DFT results

According to HSE06 hybrid DFT, CdBeSSe [R3m, No. 160] has a volume of 21.1 Å³/atom.